DFT results

Formula, Symmetry, Case, Theory, Density of states within about 0.2 eV of the Fermi level [states/eV per atom]
tetragonal YZnNiSn2 intermetallic, "I-4m2, #119", at the lattice parameters of YZnNiGe2, DFT-LDA, 0.210